Calculated properties

| Crystal | Case | Theory | Remark | Relative energy (polar Pca2_1 phase = 0) [meV per formula unit] |
|---|---|---|---|---|
| tetragonal (P42/nmc) HfO2 with Sn on 3.12% of the cation sites and uncompensated vacancies on 3.12% of the O sites | stress-free, one quasi-random Hf31SnO62 cell | LDA | the same calculation in r2SCAN+rVV10 missed its lab check | 36.9 |
| HfO2 + 3.12 at.% Al + 3.12 at.% Nb (cation basis), orthorhombic Pbca, antipolar | stress-free, one quasi-random Hf30AlNbO64 cell | r2SCAN+rVV10 | not checked against measurements | -14.6 |
| Zn-doped antipolar orthorhombic Pbca Hf0.5Zr0.5O2 with 6.25% Zn on the cation sites and 3.12% charge-compensating O vacancies on the O sites | stress-free, one quasi-random Hf15Zr15Zn2O62 cell | r2SCAN | not checked against measurements | -6.7 |
| P21/c-phase ZrO2 doped with silicon (6.25% of cations) and containing uncompensated oxygen vacancies (3.12% of oxygen sites) | stress-free, one quasi-random Zr30Si2O62 cell | LDA | not checked against measurements | -18.0 |
| monoclinic (P21/c) ZrO2 with La on 12.5% of the cation sites, Ge on 6.25% of the cation sites and compensating vacancies on 3.12% of the O sites | stress-free, one quasi-random Zr26La4Ge2O62 cell | r2SCAN+rVV10 | not checked against measurements; the polar phase is strongly distorted; a more distorted form of the stress-free polar phase is lower | 6.9 |
| non-polar orthorhombic (Pbcn) HfO2 with Ca on 3.12% of the cation sites and compensating vacancies on 1.56% of the O sites | stress-free, one quasi-random Hf31CaO63 cell | r2SCAN | not checked against measurements | 43.6 |
| Hf0.5Zr0.5O2 in the tetragonal P42/nmc phase with 3.12% lutetium and 3.12% tantalum substitution on the cation sublattice | stress-free, one quasi-random Hf15Zr15LuTaO64 cell | HSE06 on r2SCAN+rVV10 geometries | the same calculation in r2SCAN+rVV10 missed its lab check | 51.1 |
| antipolar orthorhombic Hf0.5Zr0.5O2 (Pbca) with 6.25 cat.% Gd, 3.12 cat.% Ce and charge-compensating oxygen vacancies (1.56% of O sites) | stress-free, one quasi-random Zr15Hf14Gd2CeO63 cell | HSE06 on r2SCAN+rVV10 geometries | not checked against measurements | -1.7 |
| scandium-doped tetragonal Hf0.5Zr0.5O2 (space group P42/nmc) with Sc on 6.25% of its cation sites and compensating vacancies on 1.56% of its O sites | stress-free, one quasi-random Hf15Zr15Sc2O63 cell | LDA | the same calculation in r2SCAN+rVV10 missed its lab check | 17.5 |
| antipolar Pbca HfO2 co-doped with 6.25% Nb on the cation sublattice and 3.12% N on the anion sublattice | stress-free, one quasi-random Hf30Nb2O62N2 cell | r2SCAN+rVV10 | not checked against measurements | -18.2 |
| P42/nmc polymorph of HfO2 with an overall cation-site Al occupancy of 12.5%, a compensating O-site vacancy fraction of 3.12% and the dopants ordered to fill contiguous cation planes one at a time, perpendicular to the polar polymorph's c axis | stress-free, Hf28Al4O62 cell | LDA | the same calculation in r2SCAN+rVV10 missed its lab check; the tetragonal cell is distorted, and is tetragonal only on average | 6.1 |
| ZrO2 with the monoclinic P21/c structure and dual cation substitution by Ga (3.12%) and Nb (3.12%) | stress-free, one quasi-random Zr30GaNbO64 cell | r2SCAN | not checked against measurements | -49.4 |